First-principles data

According to r²SCAN+rVV10, SrNi4As2 (space group R-3m) has a degree of elongation of the equilibrium particle shape of 1, an equilibrium crystal shape (ECS) flatness of 1.03, a proportion of the equilibrium particle surface occupied by the dominant facet type of 32 %, a Wulff-averaged surface energy of 1.43 J/m2, a formation energy of a 5 nm nanoparticle of -0.339 eV atom⁻¹ and a degree of sphericity of the equilibrium crystal habit of 0.96.